| crystal | symmetry | system | theory | remark | result |
|---|---|---|---|---|---|
| HfSTe | P-3m1 | Bi substituting for Te, 1 in 8 | r2SCAN-L | - | electronic density of states near the Fermi level (within about 0.4 eV) 0.304 states/eV per atom |
| Sc4PdGa3 | P4/mmm | neutral Sc vacancy (14-fold site), 32-atom cell | HSE03 | - | electronic density of states near the Fermi level (within about 0.4 eV) 0.449 states/eV per atom |
| TaMoSe4 | Pmma, No. 51 | - | HISS | - | electronic density of states near the Fermi level (within about 0.4 eV) 0.356 states/eV per atom |
| ScPd12Sn3 | P4/mmm, No. 123 | - | PBEsol | doubtful: the average over energy may be far from the value at the Fermi level itself, and can even change the other way | electronic density of states near the Fermi level (within about 0.4 eV) 0.449 states/eV per atom |
| NbNi9Cu2 | P4/mmm, No. 123 | molybdenum atom occupying a niobium lattice site, 1/4 substitution | PBEsol | - | electronic density of states near the Fermi level (within about 0.4 eV) 1.175 states/eV per atom; spin polarization around the Fermi energy -34.22 %; total magnetic moment per cell 10.68 μ_B; largest local magnetic moment (spin contribution) 0.559 μ_B |
| Pd2CuAl4 | P4/mmm, No. 123 | - | vdW-DF-C09 | - | electronic density of states near the Fermi level (within about 0.4 eV) 0.299 states/eV per atom |
| Ti5Ga11 | P4mm | - | PBEsol | - | electronic density of states near the Fermi level (within about 0.4 eV) 0.407 states/eV per atom; G_Hill 73.89 GPa; Young's modulus (Voigt–Reuss–Hill average) 182.4 GPa; C11 206.3 GPa; C12 73.05 GPa; C13 65.57 GPa |
| MgAg6Al | P-6m2 | neutral Ag vacancy (site 2 of 2), 24-atom cell | HSE06 | doubtful | electronic density of states near the Fermi level (within about 0.4 eV) 0.270 states/eV per atom |
| Hf7TiC8 | C2/m, No. 12 | - | HISS+SOC | - | electronic density of states near the Fermi level (within about 0.4 eV) 0.084 states/eV per atom |
| Ag6ZnSn2 | Immm, No. 71 | neutral silver-site vacancy (10-fold site), supercell of 27 atoms | r2SCAN+rVV10 | - | electronic density of states near the Fermi level (within about 0.4 eV) 0.338 states/eV per atom |
| δ-AuSn | - | nickel atom occupying a gold lattice site, 1/16 substitution | MS-PBEl | doubtful | electronic density of states near the Fermi level (within about 0.4 eV) 0.315 states/eV per atom |
| Ti2Ru4PtAl3 | Cm, No. 8 | gallium atom occupying an aluminum lattice site (next to 3 Al, 8 Ru and 3 Ti), 1/9 substitution | rev-vdW-DF2 | - | electronic density of states near the Fermi level (within about 0.4 eV) 0.367 states/eV per atom |
| Zr5TiN6 | P-3m1, No. 164 | neutral nitrogen-site vacancy (site 2 of 3), supercell of 36 atoms | HISS | - | electronic density of states near the Fermi level (within about 0.4 eV) 0.302 states/eV per atom |
| TiAl7 | P2/m | - | HSE06 | - | electronic density of states near the Fermi level (within about 0.4 eV) 0.375 states/eV per atom |
| Y2AuCu4Ga3 | P-4m2, No. 115 | - | PBEsol | - | electronic density of states near the Fermi level (within about 0.4 eV) 0.532 states/eV per atom |
| Ca4Ag3AuPb8 | I-42m | - | r2SCAN | - | electronic density of states near the Fermi level (within about 0.4 eV) 0.444 states/eV per atom; mixing energy relative to CaAgPb2 and CaAuPb2 in the P4/nmm structure -1.346 meV/atom |